Computed values

With GGA-PBEsol, we obtain for C54 RuAl<sub>2</sub> (biaxially strained by +2% in the (001) plane) an E<sub>strain</sub> of 11.79 meV atom⁻¹ and an average in-plane normal stress (+ tensile, − compressive) of 6.574 GPa. Calculations on Mn2Ni3 (space group R-3m) (-3.6% biaxial strain in the (10-10) plane) with MEAM (force field) yield an E<sub>strain</sub> of 27.07 meV atom⁻¹ and an average in-plane normal stress (+ tensile, − compressive) of -10.97 GPa. Calculations on tetragonal SnPb<sub>4</sub>S<sub>2</sub>Te<sub>3</sub> (space group I4mm) (biaxially strained by +1.6% in the (001) plane) with GGA-PBEsol yield an E<sub>strain</sub> of 5.867 meV atom⁻¹ and an average in-plane normal stress (+ tensile, − compressive) of 1.911 GPa. With MACE-MPA-0 (machine-learned potential), we obtain for orthorhombic V<sub>2</sub>Rh<sub>3</sub>Pt (space group Cmmm) ([010]–[001] shear strain: +3%) an E<sub>strain</sub> of 4.695 meV atom⁻¹ and a tangential stress of 3.535 GPa. With PET-OMAD-S+D3(BJ) (machine-learned potential), we obtain for Lu3ScSb4 (space group Pm-3m) (+3% uniaxial strain along [111], other dimensions held) an E<sub>strain</sub> of 3.978 meV atom⁻¹ and a uniaxial stress (tension positive) of 1.663 GPa. With GFN1-xTB (tight binding), we obtain for rhombohedral SnPb<sub>4</sub>Se<sub>5</sub> (space group R-3m) (+2.4% uniaxial strain parallel to [1-100]) an E<sub>strain</sub> of 2.691 meV atom⁻¹ and a uniaxial stress (tension positive) of 1.415 GPa. Calculations on paraelectric BaAl<sub>2</sub>O<sub>4</sub> (+2.4% strain along [0001], no Poisson relaxation) with r2SCAN meta-GGA yield an E<sub>strain</sub> of 5.297 meV atom⁻¹ and a uniaxial stress (tension positive) of 5.141 GPa. Calculations on cubic Fe<sub>13</sub>Ge<sub>3</sub> (space group Pm-3m) (-1.5% uniaxial strain parallel to [111]) with PET-OMat-S (machine-learned potential) yield an E<sub>strain</sub> of 2.275 meV atom⁻¹ and a uniaxial stress (tension positive) of -4.332 GPa. Calculations on rhombohedral CoPtCu<sub>5</sub> (space group R3m) (biaxially strained by +2.4% in the (0001) plane) with HSEsol (remark: doubtful) yield an E<sub>strain</sub> of 14.50 meV atom⁻¹. With SevenNet-l3i5 (machine-learned potential), we obtain for rhombohedral Sc<sub>3</sub>Y<sub>2</sub>Ga<sub>2</sub>N<sub>7</sub> (space group R3m) (biaxially strained by +1.2% in the (0001) plane) an E<sub>strain</sub> of 3.968 meV atom⁻¹ and an average in-plane normal stress (+ tensile, − compressive) of 4.353 GPa. With GGA-PBEsol, we obtain for tetragonal FeTi<sub>2</sub>Ga<sub>2</sub> (space group P4/mbm) (biaxially strained by -1.5% in the (001) plane) (remark: doubtful) an E<sub>strain</sub> of 5.350 meV atom⁻¹. Calculations on orthorhombic MnCoNi<sub>2</sub> (space group Pmmm) (biaxially strained by +1.5% in the (001) plane) with MEAM (force field) yield an E<sub>strain</sub> of 4.981 meV atom⁻¹ and an average in-plane normal stress (+ tensile, − compressive) of 4.639 GPa. With PET-OMat-S (machine-learned potential), we obtain for rhombohedral CoSc<sub>2</sub>O (space group R-3m) (-1% uniaxial strain parallel to [0001]) an E<sub>strain</sub> of 0.776 meV atom⁻¹ and a uniaxial stress (tension positive) of -1.646 GPa. With GGA-PBEsol, we obtain for Bi2O3 (space group P-421c) (+1% biaxial strain in the (001) plane) an E<sub>strain</sub> of 0.291 meV atom⁻¹ and an average in-plane normal stress (+ tensile, − compressive) of 0.633 GPa. With r2SCAN meta-GGA, we obtain for monoclinic NaMg<sub>2</sub>AlSeS<sub>3</sub> (space group Cm) ((010)-plane biaxial strain: +2%, cell clamped out of plane) an E<sub>strain</sub> of 5.930 meV atom⁻¹ and an average in-plane normal stress (+ tensile, − compressive) of 2.017 GPa. With PET-OMAD-S (machine-learned potential), we obtain for Nb2V3Mo (space group R-3m) (-3% biaxial strain in the (0001) plane) an E<sub>strain</sub> of 15.94 meV atom⁻¹ and an average in-plane normal stress (+ tensile, − compressive) of -5.644 GPa. Calculations on trigonal W<sub>5</sub>MoN<sub>6</sub> (space group P3m1) (biaxially strained by +2% in the (0001) plane) with MACE-MPA-0 (machine-learned potential) yield an E<sub>strain</sub> of 9.406 meV atom⁻¹ and an average in-plane normal stress (+ tensile, − compressive) of 5.968 GPa. Calculations on tetragonal K<sub>2</sub>PtBr<sub>6</sub> (space group P4/mnc) (biaxially strained by +0.75% in the (001) plane) with GGA-PBEsol yield an E<sub>strain</sub> of 0.131 meV atom⁻¹ and an average in-plane normal stress (+ tensile, − compressive) of 0.119 GPa. With r2SCAN meta-GGA, we obtain for tetragonal Ba<sub>2</sub>ScTaO<sub>6</sub> (space group P4/mmm) (-1.5% uniaxial strain parallel to [001]) an E<sub>strain</sub> of 2.735 meV atom⁻¹ and a uniaxial stress (tension positive) of -3.830 GPa. With PET-OMAD-S (machine-learned potential), we obtain for Nb2WSi3C6 (space group P3m1) (-1% uniaxial strain along [1-100]) an E<sub>strain</sub> of 0.942 meV atom⁻¹ and a uniaxial stress (tension positive) of -2.544 GPa. With PET-OMat-S (machine-learned potential), we obtain for tetragonal CuGa<sub>4</sub>AlTe<sub>8</sub> (space group P-42m) (-3% uniaxial strain parallel to [001]) an E<sub>strain</sub> of 2.908 meV atom⁻¹ and a uniaxial stress (tension positive) of -1.002 GPa. Calculations on chalcopyrite AgGaS<sub>2</sub> (biaxially strained by +3.6% in the (100) plane) with PET-MAD-S 1.6+D3(BJ) (machine-learned potential) yield an E<sub>strain</sub> of 9.082 meV atom⁻¹ and an average in-plane normal stress (+ tensile, − compressive) of 1.875 GPa. Calculations on trigonal Sn<sub>7</sub>Ge<sub>7</sub>Si<sub>2</sub> (space group P3m1) (biaxially strained by -2% in the (10-10) plane) with GGA-PBEsol yield an E<sub>strain</sub> of 8.725 meV atom⁻¹ and an average in-plane normal stress (+ tensile, − compressive) of -2.449 GPa. Calculations on skippenite (Bi<sub>2</sub>Se<sub>2</sub>Te) (biaxially strained by +3% in the (11-20) plane) with GFN1-xTB (tight binding) yield an E<sub>strain</sub> of 7.599 meV atom⁻¹ and an average in-plane normal stress (+ tensile, − compressive) of 1.356 GPa. Calculations on rhombohedral HgCdSTe (space group R3m) (biaxially strained by +2% in the (0001) plane) with GGA-PBEsol yield an E<sub>strain</sub> of 5.224 meV atom⁻¹ and an average in-plane normal stress (+ tensile, − compressive) of 1.448 GPa. Calculations on YBrClI (space group P-1) (+0.5% uniaxial strain along [010]) with MACE-MPA-0+D3(BJ) (machine-learned potential) yield an E<sub>strain</sub> of 0.113 meV atom⁻¹ and a uniaxial stress (tension positive) of 0.240 GPa. Calculations on Ag2InSeS2 (space group Cc) (+2% biaxial strain in the (001) plane) with GGA-PBEsol yield an E<sub>strain</sub> of 4.804 meV atom⁻¹ and an average in-plane normal stress (+ tensile, − compressive) of 1.697 GPa. Calculations on orthorhombic Ta<sub>5</sub>Ru (space group Cmmm) ([010]–[100] shear strain: +1.5%) with SevenNet-0 (machine-learned potential) yield an E<sub>strain</sub> of 0.280 meV atom⁻¹ and a tangential stress of 0.343 GPa. With r2SCAN meta-GGA, we obtain for rhombohedral Sn<sub>7</sub>S<sub>6</sub>Se (space group R-3) (biaxially strained by +2.25% in the (11-20) plane) an E<sub>strain</sub> of 6.294 meV atom⁻¹ and an average in-plane normal stress (+ tensile, − compressive) of 1.673 GPa. With PET-MAD-S 1.6 (machine-learned potential), we obtain for orthorhombic W<sub>2</sub>CoIr (space group Pmma) (biaxially strained by -1.5% in the (010) plane) an E<sub>strain</sub> of 12.32 meV atom⁻¹ and an average in-plane normal stress (+ tensile, − compressive) of -9.616 GPa. With r2SCAN+rVV10, we obtain for rhombohedral COS (space group R3m) (biaxially strained by +1% in the (10-10) plane) an E<sub>strain</sub> of -0.040 meV atom⁻¹ and an average in-plane normal stress (+ tensile, − compressive) of 0.226 GPa. With EAM (force field), we obtain for monoclinic AgCu<sub>2</sub>Al (space group Pm) (+2.4% uniaxial strain parallel to [010]) an E<sub>strain</sub> of 2.081 meV atom⁻¹ and a uniaxial stress (tension positive) of 1.781 GPa.